Crystal; Space group; Functional; Result
LaRhPF; No. 129; r²SCAN; "La 5d electron count per atom (filled states) 1.7; occupied La 5d band center relative to the Fermi level -3.86 eV; La 4f electron count per atom (filled states) 0.2; occupied La 4f band center relative to the Fermi level -2.88 eV; Rh 4d electron count per atom (filled states) 8.2; occupied Rh 4d band center relative to the Fermi level -3.72 eV"
GdPoCl; No. 129; r2SCAN+rVV10; "Gd 5d electron count per atom (filled states) 1.7; Gd 4f electron count per atom (filled states) 7.1; occupied Gd 4f band center relative to the valence band maximum -5.98 eV; Po 6p electron count per atom (filled states) 4.5; occupied Po 6p band center relative to the valence band maximum -2.08 eV; Cl 3p electron count per atom (filled states) 5.4"
BaEuFe2O5; No. 123; r2SCAN+U; "Ba 5p electron count per atom (filled states) 5.9; occupied Ba 5p band center relative to the Fermi level -12.99 eV; Eu 5d electron count per atom (filled states) 1.1; occupied Eu 5d band center relative to the Fermi level -4.62 eV; Eu 4f electron count per atom (filled states) 6.5; occupied Eu 4f band center relative to the Fermi level -0.92 eV"
Cu3Zn; No. 194; r²SCAN; "Cu 3d electron count per atom (filled states) 9.8; occupied Cu 3d band center relative to the Fermi level -3.19 eV; Zn 3d electron count per atom (filled states) 10; occupied Zn 3d band center relative to the Fermi level -7.66 eV"
Sr2Ga7Al; P-4m2; r²SCAN; "Ga 4s electron count per atom (filled states) 1.1; occupied Ga 4s band center relative to the Fermi level -6.77 eV; Ga 4p electron count per atom (filled states) 2.3; occupied Ga 4p band center relative to the Fermi level -3.44 eV; Al 3p electron count per atom (filled states) 2.0; occupied Al 3p band center relative to the Fermi level -3.77 eV"
C13H13N3O; Pc; r2SCAN+rVV10; "N 2p electron count per atom (filled states) 3.7; occupied N 2p band center relative to the valence band maximum -5.49 eV"
clinopyroxene NaInGe2O6; -; r²SCAN; "In 5s electron count per atom (filled states) 0.5; occupied In 5s band center relative to the valence band maximum -4.87 eV; In 5p electron count per atom (filled states) 0.7; occupied In 5p band center relative to the valence band maximum -3.09 eV; Ge 4s electron count per atom (filled states) 0.5; occupied Ge 4s band center relative to the valence band maximum -7.01 eV"
C4H6FO6Tb; No. 12; r2SCAN+rVV10; "Tb 5d electron count per atom (filled states) 1.1; occupied Tb 5d band center relative to the valence band maximum -3.59 eV; H 1s electron count per atom (filled states) 0.6; occupied H 1s band center relative to the valence band maximum -5.19 eV; C 2p electron count per atom (filled states) 2.3; occupied C 2p band center relative to the valence band maximum -5.22 eV"